With r2SCAN+rVV10, we obtain for the reaction C8H20NSi* + H2 → SiMe2(nBu)(NMe2) + H* at a full inhibitor layer of butyl(dimethylamino)dimethylsilane (bound by SiMe2(nBu)(NMe2) → SiC8H20N* + ½ H2; 1.3 per nm²) on bare copper(111) (1.48 nm² cell) (remark: this method missed its lab check on layers' densities and losses) a transition-state energy relative to the adsorbed state of 0.62 eV, a transition-state energy relative to the separated reactants of 0.53 eV, a greatest barrier out of a local minimum on the reaction path of 1.13 eV, an E(adsorbed products) − E(separated reactants) of -0.92 eV, an E(separated products) − E(separated reactants) of 0.43 eV and an energy required to desorb the gaseous product of 1.35 eV.